DFT results

Formula, Space group, Case, Theory, Remark, "Activation energy for Pd-vacancy-mediated diffusion at equilibrium under Pd-rich conditions, referenced to the most stable site [eV]", "Equilibrium activation energy for diffusion by the Pd vacancy mechanism, relative to its most stable site (Si-rich limit) [eV]"
Pd2Si, "P-62m, hexagonal", "Cu dissolved, Δμi ≤ 0 and vacancy E_f ≥ 0 as the only bounds on the rich limits, no limits from other compounds", PBEsol on r2SCAN geometries, the same calculation in r2SCAN missed its lab check, 3.81, 1.52